compound; symmetry; case; method; remark; result
Bi3In3Se8; #166; -; r2SCAN+rVV10; -; "density 6.35 g/cm³; energy above competing phases 89 meV/atom; cohesive energy 3.12 eV/atom; states at Fermi level 0.21 per eV per atom"
K2BeS2(0 1 0) surface; #72; -; r2SCAN; -; surface energy 0.2 J/m²
Ba2As; #166; -; vdW-DF-cx; -; formation energy -0.9 eV per atom
CsNbTeO6(2 1 1) surface; #74; -; r2SCAN; may be polar; surface energy 1.0 J/m²
MnRh4Ga3; #227; -; r2SCAN; -; magnetic moment 0.6 μB per atom
AgAu2TaTe4; #112; -; r2SCAN+rVV10; -; "density 8.11 g/cm³; energy above competing phases 17 meV/atom; cohesive energy 3.84 eV/atom"
B1 MgSe; -; -; LDA; -; "shear modulus 47 GPa; Young's modulus 115 GPa"
Ti4MoSi4; #92; -; r2SCAN; -; "density 4.97 g/cm³; energy above competing phases -26 meV/atom; cohesive energy 5.58 eV/atom; states at Fermi level 0.25 per eV per atom"
Y2Hf7N10; C2/m; -; r2SCAN; -; volume 13 Å³ per atom
KTlTa2Te2O12; #44; -; HSE06; -; magnetic moment 0.0 μB per atom
Ni3Ru3Al4Te2; P-4m2; -; HSE06; -; volume 16 Å³ per atom
ScHfVSiO8; I-4m2; -; r2SCAN; -; bulk modulus 204 GPa
Nb6O(0 0 1) surface; #12; -; PBEsol; -; work function 4.4 eV
K3Mo4Tc2Sb3Se3; #38; -; r2SCAN+rVV10; -; "density 5.03 g/cm³; energy above competing phases 74 meV/atom; cohesive energy 4.27 eV/atom"
Ag4F3; #164; -; RPBE; relaxed again to an a axis 8% longer than its try's; adsorption energy of H by RPBE 0.57 eV
Na3AlO2(O2); Imma; -; r2SCAN; -; magnetic moment 0.0 μB per atom
Tl2CuVSe4(1 3 0) surface; #5; -; r2SCAN+rVV10; -; surface energy 0.3 J/m²
Ba16PbPt7O24(0 2 1) surface; #38; -; r2SCAN; may be polar; surface energy 0.8 J/m²
Ac2SbTe; #123; -; r2SCAN+rVV10; -; "shear modulus 29 GPa; Young's modulus 75 GPa"
Li4Pr2BeSiO8; #111; -; HSE06; 4f levels left out; computed band gap 5.6 eV
LuCo2Si2; #139; -; r2SCAN; -; "spin polarisation of the current, negative for the minority spin 0.00 %; lowest plasma frequency of any direction 3.58 eV; highest plasma frequency of any direction 5.17 eV; resistivity times mean free path 15.0 10⁻¹⁶ Ω m²; resistivity times mean free path, along the best axis 10.9 10⁻¹⁶ Ω m²; resistivity times mean free path, along the worst axis 18.6 10⁻¹⁶ Ω m²"
TlInBr3; P21/c; (011) surface; HSE06, as a correction to r2SCAN+rVV10; -; "ionisation energy by HSE06 at the most stable face 6.72 eV; electron affinity by HSE06 3.13 eV"
Sc3Mn4Fe14In4Sn14; #65; -; r2SCAN; -; magnetic moment 0.0 μB per atom
Ni3Co2O6; #12; -; r2SCAN+U; -; "shear modulus 104 GPa; Young's modulus 263 GPa"